Q: What does hybrid DFT (HSE06) give for O at an interstitial site near the interface between HfO₂/SiO₂ and strained Si₀.₅Ge₀.₅(001) (in-plane lattice parameter of Si) (0.1 Å from the upper (001) face of Si₀.₅Ge₀.₅, interface 1, into amorphous SiO₂, bonded to 2 Si (charge 0) or 2 Si (charge -2)) (remark: one site in one model; shallow levels aren't counted; the defect moves or rebonds away from this site)?
A: The charge state stable throughout the band gap of Si₀.₅Ge₀.₅ is 0.00 e.

Task: estimate the hybrid DFT (HSE06) result for a Ge dangling bond (backed by two Si and one Ge) with P in place of the Ge near the interface of SiO2 on relaxed Si0.5Ge0.5(001) (located in Si₀.₅Ge₀.₅, interface 1 at a distance of 0.9 Å) (remark: one site in one model; shallow levels aren't counted).
Answer: charge state stable throughout the band gap of Si₀.₅Ge₀.₅ 0.00 e